Computed values

Ti3GeN (#63) / phonons alone in r2SCAN, at 300 K / electron mean free path λ at 300 K (r2SCAN, with any SOC correction) 5.7 nm / resistivity due to phonon scattering at 300 K, calculated with the r2SCAN functional and any correction for spin-orbit interaction 30.74 μΩ-cm
ScGaO3 (#185), gap: HSE06 / the Bethe-Salpeter equation (on r2SCAN's bands) / Eb^BSE (lowest singlet exciton) 0.296 eV / energy of the first bright exciton relative to the lowest singlet exciton 97 meV / energy spacing from the lowest singlet exciton (S1) to the first nondark one 97 meV / total oscillator strength of the lowest bright exciton 1.33 per nm³ / f_osc (first bright exciton, optimal polarization) 1.3 per nm³ / exciton singlet–triplet splitting 44.2 meV
Mg6TiO8(311) (#225) / r²SCAN (remark: may be polar) / surface energy per unit area 2.0 J/m²
HfNbFe4 (#216) / r²SCAN / K0 163 GPa